Computed values

formula  symmetry  case  functional  wavenumber of the lowest-lying optical phonon at the Brillouin zone centre (negative if imaginary) [cm-1]
Ge3Si2C  Cm  -  PET-OMAD-S (machine-learned potential)  44.65
low cristobalite (SiO2)  -  uniaxial strain ∥ [001]: +1%  Tersoff (force field)  -28.02